Calculated properties

According to r2SCAN ΔSCF on r2SCAN+rVV10 geometries, a C atom (in CH3Ga; bonded to 3 H and Ga) of reacted GaMe3 (split into CH3Ga (on Ga and N) and 2 × CH3 (on Ga)) on pristine GaN(10-10) (coverage 1.01 × 10¹⁴ cm⁻²) (remark: not checked against measurements; other products may be lower) has a core-level C 1s binding-energy shift (relative to C bonded to 3 H and Ga in gaseous GaMe3) of 0.18 eV, an initial-state part of the C 1s shift (relative to C bonded to 3 H and Ga in gaseous GaMe3) of 1.65 eV and a final-state (screening) part of the C 1s shift (relative to C bonded to 3 H and Ga in gaseous GaMe3) of -1.47 eV.
According to r2SCAN molecular dynamics, the recoil ejection of WCl from the surface of clean W(110) + 10.6 Cl/nm² (10.86 eV center-of-mass recoil of WCl along the outward normal, with its W atom 2.38 Å below the highest atom and 10 W-W bonds to the substrate, cell area 0.85 nm², T = 0 K, one trajectory) has a rise of the WCl (at 181.91 fs) of 3.52 Å, a rise of the WCl (at 217.63 fs) of 4.01 Å, a rise of the WCl (at 257.82 fs) of 4.51 Å and a rise of the WCl (at 311.41 fs) of 5.02 Å.
At the r2SCAN+rVV10 level, wurtzite-structure ZnO with 8.33% of its cation sites occupied by Cd ((0001) thin film under 0% biaxial strain, one quasirandom Zn44Cd4O48 supercell) shows an effective coordination number of Zn of 4.0, a mean bond length of Zn of 1.969 Å, an effective coordination number of Cd of 4.0, a mean bond length of Cd of 2.166 Å, an effective coordination number of O of 3.9 and a mean bond length of O of 1.978 Å.
At the r2SCAN+rVV10 level, the reaction Ni* + 2 Cl* + 2 HNMe2(g) → Ni(NMe2)2(g) + 2 HCl(g) at the added Ni atom (originally bonded to 4 Cl) on NiCl2(10-14) + 1 NiCl2 unit (surface area of 1.44 nm² per cell) (remark: this method missed its lab check on which materials etch; its electronic state is in doubt) shows an overall reaction energy per atom removed of 3.18 eV.
At the RPBE on r2SCAN geometries level, Bi_Ta in Ta2C (tantalum carbide) in No. 164 (remark: not checked against measurements) shows a solution energy (against bulk Bi and bulk Ta) of 5.29 eV.
According to DFT-LDA, a bilayer of GaSe-type Ga2SeTe (Te-Ga-Ga-Se from the bottom) on ZrSe2 sliding from AbC AbbA to AbC BccB stacking (stacking order: bottom → top, anions: uppercase, in-plane lattices: strained to match) (remark: not checked against measurements; rough, as the gap is nearly or fully closed; the LDA lacks long-range dispersion) has an interlayer binding energy (in AbC AbbA stacking) of 13.59 meV/Å².
At the PBEsol ΔSCF on r2SCAN+rVV10 geometries level, a Cl atom (in Cl3Ti; bonded to Ti, and to Ti of the surface; one of 3 alike) of the adsorbed product of the step TiCl4 → TiCl3* + Cl* on bare TiN(100) (coverage 0.86 per nm²) (remark: its lab check passed, but had no case like this; not fully relaxed in its magnetic state; the product may have lower forms) shows a core-level Cl 2p3/2 binding energy (from the Fermi level, calibrated to one measured line) of 199.33 eV.
According to HSE06 ΔSCF on r2SCAN+rVV10 geometries, a surface O atom (bonded to 2 Hf, and to Mo of the adsorbate; 0.1 Å below the adsorbate-free surface's top heavy atom; O-Hf 2.16 to 2.19 Å, O-adsorbate Mo 1.92 Å) beside the adsorbed product of the step O-H* + O-MoO2Cl* → (O)2MoO2* + HCl (earlier: MoO2Cl2 binds at O-H and loses Cl as HCl) on hydroxylated monoclinic HfO2(001), with 7.6 bridging OH per nm² (coverage 0.95 per nm²) (remark: its lab check passed, but had no case like this; the product may have lower forms) has a core-level O 1s binding energy (from the vacuum level of the adsorbate-free surface, calibrated to one measured line) of 536.34 eV and a core-level O 1s binding-energy shift (relative to the substrate's own line) of 1.03 eV.
According to RPBE, a bismuth adatom on aluminum (100) (remark: the same calculation in r2SCAN+rVV10 missed its lab check on metal adatoms) has an adsorption energy from the free atom (negative if bound) of -2.931 eV.
According to LAK on r2SCAN geometries, an O atom (bonded to 3 In and 1 Ga; 3.08 Å from the defect) at an O vacancy holding one H (charge -1; as H on metal; the missing O was bonded to 4 In; nearest metals In at 2.2 Å, In at 2.3 Å, In at 2.5 Å, In at 2.6 Å and Ga at 3.5 Å) in amorphous multicomponent oxide with In, Ga and Zn cations in a mole ratio of 3:1:1 (remark: such values missed their lab check; a learned potential made the glass; it may ionize in a larger cell; metals trap two of the electrons, and in HSE06 such forms are almost never as stable as charge +1) has a quadrupole coupling C_Q of ¹⁷O of -1.64 MHz.
According to HSE06 on r2SCAN+rVV10 geometries, cation-codoped polar orthorhombic Hf0.5Zr0.5O2 containing Ba (6.25% of cation sites) and Ta (12.5% of cation sites) (stress-free, single Hf13Zr13Ta4Ba2O64 special quasirandom structure, collective polarization reversal through the nonpolar tetragonal intermediate) (remark: not checked against measurements) has a switching barrier of 33.4 meV per formula unit.
According to PBEsol on rescaled r2SCAN geometries, a free-standing [010] nanowire (d = 0.99 nm) of PdSi (palladium silicide) in No. 62 (18-atom Pd9Si9 repeat unit, axial transport at 300 K) (remark: not checked against measurements) has a ballistic conductance (Fermi level shifted by -0.2 eV) of 5.99 G₀, a ballistic conductance (Fermi level shifted by -0.1 eV) of 5.15 G₀, a ballistic conductance (Fermi level shifted by +0.1 eV) of 3.50 G₀ and a ballistic conductance (Fermi level shifted by +0.2 eV) of 5.47 G₀.
According to transition-state theory with Eckart tunneling on PW6B95-D3(BJ)//ωB97X-D3(BJ), the gas-phase ligand exchange TiHBr3 + SiH4 → TiH2Br2 + SiH3Br (remark: not checked against measurements) has a log10 of the rate constant in cm³ molecule⁻¹ s⁻¹ (100 °C, high-pressure limit) of -25.7, a log10 of the rate constant in cm³ molecule⁻¹ s⁻¹ (200 °C, high-pressure limit) of -23.0, a log10 of the rate constant in cm³ molecule⁻¹ s⁻¹ (300 °C, high-pressure limit) of -21.2 and a log10 of the rate constant in cm³ molecule⁻¹ s⁻¹ (400 °C, high-pressure limit) of -19.9.
According to r2SCAN ΔSCF on r2SCAN+rVV10 geometries, an O atom (in C3NiO3; bonded to C; one of 3 alike) of the adsorbed product of the step Ni(CO)4 → Ni(CO)3* + CO* on bare Cu(111) (coverage 1.14 per nm²) (remark: not checked against measurements; the product may have lower forms) has a core-level O 1s binding-energy shift (relative to O bonded to C in gaseous Ni(CO)4, after adding the adsorbate-free surface's work function) of -3.00 eV, an initial-state part of the O 1s shift (relative to O bonded to C in gaseous Ni(CO)4, after adding the adsorbate-free surface's work function) of -0.29 eV and a final-state (screening) part of the O 1s shift (relative to O bonded to C in gaseous Ni(CO)4, after adding the adsorbate-free surface's work function) of -2.71 eV.
According to LAK on r2SCAN geometries, an In atom (bonded to 5 O and 1 H; to 5 O without the defect; 2.20 Å from the defect) at an O vacancy with one H 3.6 Å away (charge -1; as H on metal; the missing O was bonded to 1 In, 2 Ga and 1 Zn; the metals nearest to the vacant site are Ga at 1.3 Å, In at 1.7 Å, Zn at 2.7 Å, Ga at 3.1 Å and Zn at 3.3 Å) in amorphous In-Ga-Zn oxide (In:Ga:Zn = 2:1:3) (remark: such values missed their lab check, which had only other elements; a learned potential made the glass; metals trap two of the electrons, and in HSE06 such forms are almost never as stable as charge +1) has a quadrupole coupling C_Q of ¹¹⁵In of 165 MHz.
At the HSE level, the N_O–N_O center in cubic Y2O3 in No. 206 (charge +1, spin 1/2, about C2 symmetry, nucleus: N with 1 N at 1.38 Å and 3 Y at 2.27 to 2.48 Å, part of the defect and with the most spin, mean of 2 alike) shows a net p spin on the atom (in its PAW sphere) of 0.277 electrons.
According to HSE, Va_O in wurtzite BeO (net magnetization 0 μB (q = 0), 1 μB (q = -1)) (remark: one charge is never the lowest (negative U); the carrier changes its orbital on the way; such barriers missed their lab check, and real ones can be far lower) has a Marcus capture barrier (electron capture at charge 0) of 0.04 eV.
According to r²SCAN, an O atom (bonded to 2 Ga and 2 Zn; 3.12 Å from the defect) at an O vacancy with one H 4.0 Å away (charge -1; as H on metal; the missing O was bonded to 2 Ga and 2 Zn; the metals nearest to the vacant site are Ga at 1.3 Å, Zn at 1.8 Å, Zn at 2.1 Å, Zn at 3.2 Å and Zn at 3.4 Å) in amorphous Ga-Zn-O with Ga:Zn = 1:1 (remark: not checked against measurements; a learned potential made the glass; metals trap two of the electrons; without the cell's charged background, about 0.2 eV higher per unit of positive charge; with the core hole its sign may differ) has an initial-state O 1s binding-energy shift (relative to its element's mean in the defect-free film) of 0.29 eV and an initial-state O 1s binding-energy shift (relative to the same atom without the defect) of -0.30 eV.
According to r2SCAN+rVV10, the band of the W-O stretch of OH bonded to Ga and W (mixed with the bend of OH bonded to Ga and In; one mode per cell) at the reacting site before the step O-H* + O-WF5* → (O)2WF4* + HF (earlier: WF6 binds at O-H and loses F as HF) on amorphous InGaZnO4 surface with 6.9 OH groups per nm² (in-plane cell area of 1.2 nm²) (remark: such values missed their lab check in r2SCAN+rVV10; one small patch, and a learned potential made the glass) has a harmonic wavenumber of 491 cm-1 and a harmonic wavenumber with D in place of H of 467 cm-1.
According to rev-vdW-DF2, the reaction Al(C2H5)3* → Al(C2H5)2* + C2H5* on Al-terminated Al3Ta(110) precovered with 5.7 Br per nm² (1.4 nm² cell) (remark: this method missed its lab check on clean surfaces' barriers; the barrier may be far too high, as the path may not begin at the reactant's lowest pose; the layer rearranges into a higher form than its reference, and a lower one may exist; only an estimate, as no saddle converged; it binds differently on the clean surface; the clean surface's value is doubtful) has an energy of the transition state less that on the clean surface, both relative to the gas of 0.56 eV.
According to DD-PBE0 on HSE06 geometries, the Al_In–N_O center in bixbyite In2O3 (charge 0, spin 1/2, on the In site with 6 O at a mean 2.18 Å, about C1 symmetry, nucleus: In with 1 N at 2.16 Å and 5 O at 2.16 to 2.24 Å, 2.16 Å from the atom with the most spin) (remark: the isotropic part lacks core polarization) has an isotropic ¹¹⁵In hyperfine coupling a of -198 MHz and an axial ¹¹⁵In hyperfine coupling b (A∥ = a + 2b) of -1.59 MHz.
At the r2SCAN+rVV10 level, γ-InSe (R3m) with Si on 6.25% of the In sites (1.1×10²¹ cm⁻³) (bulk layered crystal, periodic array of neutral dopants, site beside 3 Se and 1 In (in its layer's upper half, along z), at the undoped r2SCAN+rVV10 lattice, site symmetry 3m) (remark: not checked against measurements; another form is close in energy, and other methods may prefer it; rough, as the carriers share unlike valleys) shows a mean linear lattice strain if the cell were freed of -0.255 %, a lattice strain along c if the cell were freed of -0.735 %, a lattice strain perpendicular to c if the cell were freed of -0.015 %, a linear lattice strain per dopant density of -2.40 Å³ and a calculated change in the band gap from the dopants' lattice strain alone of -0.038 eV.
At the r²SCAN level, an O atom (bonded to 2 In and 2 Zn; 2.73 Å from the defect) at interstitial H (charge -1; as a hydroxyl; nearest metals Zn at 2.4 Å, Zn at 2.5 Å, Zn at 2.5 Å, Zn at 2.5 Å and In at 3.1 Å) in amorphous In-Zn-O with In:Zn = 1:2 (remark: such values missed their lab check; a learned potential made the glass; it may ionize in a larger cell; metals trap two of the electrons, and in HSE06 such forms are almost never as stable as charge +1; includes a lasting rearrangement of the glass) shows a quadrupole coupling C_Q of ¹⁷O of -1.98 MHz and a field-gradient asymmetry η of 0.54.
At the r2SCAN+rVV10//rev-vdW-DF2 level, the reaction Mo(PhMe)2* → Mo(cyclo[C(CH2)CHCHCHCHCH])(PhMe)* + H* on Mo(110) precovered with 9.1 NH per nm² (in-plane cell area 1.75 nm²) (remark: the same calculation in rev-vdW-DF2 missed its lab check on clean surfaces' barriers; the layer has a lower arrangement that the search missed; the barrier may be too high, as the path starts above the reactants' lowest state; the layer rearranges into a higher form than its reference, and a lower one may exist) shows an activation barrier from the adsorbed reactant of 0.86 eV and an energy of the transition state less that on the clean surface, both relative to the gas of 1.58 eV.